Simulation summary

1. In<sub>2</sub>Ga<sub>2</sub>As<sub>3</sub>P (space group Fmm2): GGA-PBEsol highest zone-centre vibration of the computed cell 323.1 cm⁻¹, energy of mixing from InGaAs2 and InGaP2 in the P-4m2 structure 3.552 meV/atom
2. Pb<sub>2</sub>BiSbS<sub>6</sub> (space group C2/m): PET-MAD-S 1.6 (machine-learned potential) highest zone-centre vibration of the computed cell 312.2 cm⁻¹
3. Zn<sub>4</sub>SnGe<sub>3</sub>O<sub>12</sub> (space group Cm): MACE-MPA-0 (machine-learned potential) highest zone-centre vibration of the computed cell 861.7 cm⁻¹
4. TaVTi<sub>2</sub>O<sub>8</sub> (space group Immm): PET-OMat-S (machine-learned potential) highest zone-centre vibration of the computed cell 791.2 cm⁻¹, energy of mixing from TaTiO4 and VTiO4 in the Cmmm structure -110.1 meV/atom
5. NaLiH4N2 (space group Fdd2): GGA-PBEsol highest zone-centre vibration of the computed cell 3386 cm⁻¹
6. Y<sub>3</sub>ScAl<sub>2</sub>N<sub>6</sub> (space group C2): PET-OMat-S (machine-learned potential) highest zone-centre vibration of the computed cell 629.7 cm⁻¹
7. Sc2CN (space group P4/mmm): MACE-MPA-0 (machine-learned potential) highest zone-centre vibration of the computed cell 516.7 cm⁻¹, energy of mixing from ScN and ScC in the Fm-3m structure 61.84 meV/atom
8. TiCo2InN (space group P4/mmm): SevenNet-l3i5 (machine-learned potential) highest zone-centre vibration of the computed cell 458.1 cm⁻¹, energy of mixing from Ti3InN and Co3InN in the Pm-3m structure 58.03 meV/atom
9. AlGa3P4 (space group P-43m): PET-MAD-S 1.6 (machine-learned potential) highest zone-centre vibration of the computed cell 422.4 cm⁻¹, energy of mixing from AlP and GaP in the F-43m structure 1.399 meV/atom
10. Ag<sub>3</sub>Au (space group P-3m1): EAM (force field) highest zone-centre vibration of the computed cell 161.9 cm⁻¹, energy of mixing from Au and Ag in the P63/mmc structure -7.001 meV/atom
11. InAlSeTe (space group Pm): PBE+D3(BJ) highest zone-centre vibration of the computed cell 347.4 cm⁻¹, hole mass (harmonic mean over directions) 0.205 m_e
12. Ba<sub>3</sub>NP (space group Pm-3m): GGA-PBEsol highest zone-centre vibration of the computed cell 376.3 cm⁻¹
13. K<sub>2</sub>Sn<sub>2</sub>O<sub>3</sub> (space group R-3m): GGA-PBEsol highest zone-centre vibration of the computed cell 685.9 cm⁻¹
14. Sc2TaNbO8 (space group I-4): MACE-MPA-0 (machine-learned potential) highest zone-centre vibration of the computed cell 768.9 cm⁻¹
15. CsNaK<sub>2</sub>Cl<sub>4</sub> (space group Amm2): PET-MAD-S 1.6 (machine-learned potential) highest zone-centre vibration of the computed cell 229.9 cm⁻¹
16. In<sub>3</sub>GaP<sub>2</sub>As<sub>2</sub> (space group Fmm2): r2SCAN meta-GGA highest zone-centre vibration of the computed cell 327.9 cm⁻¹, energy of mixing from In2PAs and Ga2PAs in the P-4m2 structure 10.19 meV/atom
17. zinc-blende cadmium(II) telluride: GGA-PBEsol highest zone-centre vibration of the computed cell 147.9 cm⁻¹
18. TaNbS<sub>4</sub>, two-dimensional structure: PET-OMat-S (machine-learned potential) highest zone-centre vibration of the computed cell 381.1 cm⁻¹
19. AlScO<sub>3</sub> (space group C2/m): SevenNet-l3i5 (machine-learned potential) highest zone-centre vibration of the computed cell 752.1 cm⁻¹
20. CdCl2-type cadmium(II) bromide: DFT-LDA highest zone-centre vibration of the computed cell 177.8 cm⁻¹
21. Ga2TeSe, sheet: GGA-PBE highest zone-centre vibration of the computed cell 278.3 cm⁻¹
22. zinc-blende scandium mononitride: GGA-PBE highest zone-centre vibration of the computed cell 598.2 cm⁻¹
23. CaSiO<sub>3</sub> (monocalcium silicate) (space group R-3c): PBEsol+D3 highest zone-centre vibration of the computed cell 1065 cm⁻¹
24. Si<sub>2</sub>Se<sub>3</sub>S, two-dimensional structure: GGA-PBE highest zone-centre vibration of the computed cell 512.4 cm⁻¹, energy of mixing from SiS2 and SiSe2 as such sheets 2.914 meV/atom
25. HfSi<sub>2</sub>N<sub>4</sub> (space group R3m): DFT-LDA highest zone-centre vibration of the computed cell 971.0 cm⁻¹
26. Na<sub>2</sub>LiN<sub>3</sub>O<sub>6</sub> (space group Imm2): GGA-PBE highest zone-centre vibration of the computed cell 1318 cm⁻¹
27. In<sub>4</sub>AsP<sub>3</sub> (space group Amm2): PET-OMat-S+D3(BJ) (machine-learned potential) highest zone-centre vibration of the computed cell 316.9 cm⁻¹
28. In<sub>3</sub>GaTe<sub>4</sub> (space group I422): GGA-PBE highest zone-centre vibration of the computed cell 178.1 cm⁻¹
29. Cd<sub>4</sub>Te<sub>3</sub>S (space group P-43m): PET-OMAD-S+D3(BJ) (machine-learned potential) highest zone-centre vibration of the computed cell 255.0 cm⁻¹, energy of mixing from CdS and CdTe in the F-43m structure 22.39 meV/atom
30. MoWO<sub>6</sub> (space group P4mm): r2SCAN meta-GGA highest zone-centre vibration of the computed cell 1029 cm⁻¹
31. YScAlInN<sub>4</sub> (space group Pmm2): GGA-PBE highest zone-centre vibration of the computed cell 623.4 cm⁻¹, hole mass (harmonic mean over directions) 0.631 m_e
32. Cd<sub>4</sub>Se<sub>3</sub>S (space group P-43m): r2SCAN meta-GGA highest zone-centre vibration of the computed cell 254.7 cm⁻¹, energy of mixing from CdS and CdSe in the F-43m structure 4.109 meV/atom